cubic Y-Ga compound YGa$_3$ (space group Pm$\bar{3}$m, cubic), on the lattice of YAl3
functional: PBEsol+SOC
electronic DOS in a window of about ±0.2 eV centered on the Fermi energy: 0.408 states/eV per atom
mean Fermi velocity ⟨v$_F$⟩: 7.564 10⁵ m/s

orthorhombic Nb-W compound NbW$_3$ (space group Cmmm, orthorhombic), -1.5% biaxial strain in the (001) plane
functional: PBEsol
electronic DOS in a window of about ±0.2 eV centered on the Fermi energy: 0.418 states/eV per atom
strain energy: 11.21 meV per atom
average in-plane stress (σ$_{xx}$ + σ$_{yy}$)/2 (tensile > 0): -7.689 GPa

orthorhombic hafnium titanium vanadium nitride (Hf$_2$TiVN$_4$) (space group Cmmm, orthorhombic), +1% biaxial strain in the (001) plane
functional: PBEsol
electronic DOS in a window of about ±0.2 eV centered on the Fermi energy: 0.421 states/eV per atom
spin polarization near E$_F$: -9.64 %
largest atomic spin magnetic moment: 1.128 μB
strain energy: 3.463 meV per atom
average in-plane stress (σ$_{xx}$ + σ$_{yy}$)/2 (tensile > 0): 5.563 GPa

rhombohedral zirconium niobium nitride (Zr$_3$Nb$_2$N$_5$) (space group R$\bar{3}$m, rhombohedral)
functional: LDA
electronic DOS in a window of about ±0.2 eV centered on the Fermi energy: 0.384 states/eV per atom

orthorhombic ordered Sn$_{0.5}$Ge$_{0.5}$ (space group Pmma, orthorhombic)
functional: PBE
remark: doubtful
electronic DOS in a window of about ±0.2 eV centered on the Fermi energy: 0.114 states/eV per atom

orthorhombic hafnium vanadium oxide (HfVO$_4$) (space group Cmmm, orthorhombic), +0.75% uniaxial strain along [001]
functional: PBE
electronic DOS in a window of about ±0.2 eV centered on the Fermi energy: 0.466 states/eV per atom
spin polarization near E$_F$: 100 %
largest atomic spin magnetic moment: 1.024 μB
strain energy: 0.522 meV per atom
uniaxial stress σ (positive in tension): 2.121 GPa

orthorhombic titanium aluminum arsenide (TiAlAs) (space group Fdd2, orthorhombic), +3.6% biaxial strain in the (001) plane
functional: optB88-vdW
electronic DOS in a window of about ±0.2 eV centered on the Fermi energy: 0.389 states/eV per atom
strain energy: 34.73 meV per atom
average in-plane stress (σ$_{xx}$ + σ$_{yy}$)/2 (tensile > 0): 8.944 GPa

tetragonal gold vanadium oxide (Au$_4$VO$_4$) (space group I$\bar{4}$2m, tetragonal), +3% uniaxial strain along [001]
functional: LAK
electronic DOS in a window of about ±0.2 eV centered on the Fermi energy: 0.310 states/eV per atom

rhombohedral ordered In$_{0.2}$Ga$_{0.8}$P$_{0.4}$Sb$_{0.6}$ (space group R3m, rhombohedral), -0.75% biaxial strain in the (0001) plane
functional: PBE+D3(BJ)
electronic DOS in a window of about ±0.2 eV centered on the Fermi energy: 0.029 states/eV per atom

monoclinic Ti-Al compound TiAl$_5$ (space group C2/m, monoclinic)
functional: PBE
electronic DOS in a window of about ±0.2 eV centered on the Fermi energy: 0.529 states/eV per atom

monoclinic In-Ag-Sn compound In$_2$Ag$_3$Sn$_2$ (space group C2/m, monoclinic)
functional: PBE+SOC
electronic DOS in a window of about ±0.2 eV centered on the Fermi energy: 0.340 states/eV per atom

orthorhombic hafnium tantalum carbide (HfTa$_2$C$_3$) (space group Immm, orthorhombic), -1.5% biaxial strain in the (001) plane, other dimensions held
functional: LDA+SOC
electronic DOS in a window of about ±0.2 eV centered on the Fermi energy: 0.272 states/eV per atom

trigonal tungsten tin sulfide (W$_2$SnS$_6$) (space group P3m1, trigonal)
functional: PW91
electronic DOS in a window of about ±0.2 eV centered on the Fermi energy: 0.065 states/eV per atom

trigonal GaBNP (space group P3m1, trigonal)
functional: SCAN
electronic DOS in a window of about ±0.2 eV centered on the Fermi energy: 0.210 states/eV per atom

PdAuAgBi (space group R-3m), at 10 GPa
functional: PBEsol
electronic DOS in a window of about ±0.2 eV centered on the Fermi energy: 0.259 states/eV per atom

orthorhombic Ag-Au-Sn compound Ag$_5$AuSn$_2$ (space group Amm2, orthorhombic)
functional: PBE
electronic DOS in a window of about ±0.2 eV centered on the Fermi energy: 0.264 states/eV per atom